Simulation summary

Task: estimate the band alignment in G0W0 (on r²SCAN's bands) result for the (001) face of beta-Sr2SiO4 (remark: about 1.3 eV more on a face of like energy).
Answer: ionisation energy by G0W0 at the most stable face 6.19 eV and electron affinity by G0W0 at the most stable face -1.40 eV

Task: estimate the band alignment in G0W0 (on r²SCAN's bands) result for the (01-12) face of Na2(BH4)Cl (No. 164) (remark: the crystal distorts in a learned potential).
Answer: ionisation energy by G0W0 at the most stable face 8.97 eV and electron affinity by G0W0 at the most stable face 0.30 eV

Task: estimate the band alignment in G0W0 (on r²SCAN's bands) result for the (100) face of Cs12HfSiTe2F16 (No. 123) (remark: the crystal distorts in a learned potential).
Answer: ionisation energy by G0W0 at the most stable face 3.38 eV and electron affinity by G0W0 -1.22 eV

Task: estimate the band alignment in G0W0 (on r²SCAN's bands) result for the (010) face of LiSbO2 (No. 15).
Answer: ionisation energy by G0W0 at the most stable face 6.33 eV and electron affinity by G0W0 2.75 eV

Task: estimate the band alignment in G0W0 (on r²SCAN's bands) result for the (001) face of GaGeH3CO3 (No. 2).
Answer: ionisation energy by G0W0 at the most stable face 8.34 eV and electron affinity by G0W0 at the most stable face 1.65 eV

Task: estimate the band alignment in G0W0 (on r²SCAN's bands) result for the (10-14) face of SrGe(BO3)2 (No. 148).
Answer: ionisation energy by G0W0 at the most stable face 9.06 eV and electron affinity by G0W0 at the most stable face 1.24 eV